Task: estimate the r2SCAN+rVV10 result for Sc3SbTe2 (space group Immm).
Answer: resistivity × MFP, worst axis 18.2 ×10⁻¹⁶ Ω m²